First-principles data

Crystal & Space group & System & Method & Remark & Density of states within about 0.2 eV of the Fermi level [states/eV per atom] \\
\hline
TiTaSi2 & Immm & (100) surface, 8.9 Å film & WC & doubtful & 0.716 \\
GePb(110) surface & F$\bar{4}$3m & 13.6 Å film & PBE & doubtful & 0.228 \\
AuGa & Pnma & (100) surface, 12.4 Å film & LDA & - & 0.315 \\
B19 IrW(100) surface & Pmma & 6.7 Å film & r2SCAN & - & 0.901 \\